* Mo(110)/w-Al$_{0.67}$Sc$_{0.33}$N(0001)/Mo(110) capacitor in short circuit, 8 cation planes thick, ordered alloy with zigzag chains of the rarer cation, bcc Mo strained to fit the film, single domain, with 1/3 O added for each outermost cation at its top interface, polarized away from the top interface: LDA on r²SCAN+rVV10 geometries (remark: the same calculation in HSE06 missed its lab check; an interface reacted) φ$_{Bn}$ at the interface where P points from the electrode into the film 1.09 eV, electron injection barrier at the electrode to which the polarization points 1.09 eV, p-type SBH (polarization away from the interface) 1.68 eV, p-type SBH (polarization into the interface) 1.69 eV